At the SevenNet-0 (machine-learned potential) level, In5Al3P8 (space group R3m) (R3m order with 25% unlike pairs) shows a Hill-averaged shear modulus G_H of 29.13 GPa, an aggregate Young's modulus Y (VRH) of 76.10 GPa, a single-crystal elastic constant C11 of 109.6 GPa, a single-crystal elastic constant C12 of 47.05 GPa, a single-crystal elastic constant C13 of 41.49 GPa and a single-crystal elastic constant C33 of 109.0 GPa.